DFT results

## ReSTe (space group P-1), sheet, 1 layer
HSEsol results
E_vac − E_CBM: 3.88 eV

## copper(III) fluoride, substitutional Br on the F site in a sheet, on 1 of 24 sublattice sites
r2SCAN+D4 results
remark: doubtful
E_vac − E_CBM: 8.43 eV

## MgBe2Te3(010) slab (space group Cc, no. 9), d_slab = 12.6 Å
r2SCAN+D3(BJ) results
E_vac − E_CBM: 3.03 eV

## orthorhombic SiP2 (space group Pnma), sheet, 2 layers
DFT (LDA) results
E_vac − E_CBM: 4.60 eV